Simulation summary

compound & symmetry & system & functional & lattice parameter a [Å] & cell length c [Å] & crystallographic density D$_x$ [g/cm^3] & ⟨d$_{NN}$⟩ [Å] & shortest Ti–neighbor distance in the first coordination shell [Å] & maximum distance from Ti to its first-shell neighbors [Å] \\
\hline
Ti$_2$WPt$_3$ & P3m1, trigonal & pressure: 9 GPa & PBEsol & 2.760 & 13.39 & 16.26 & 2.676 & 2.641 & 2.832 \\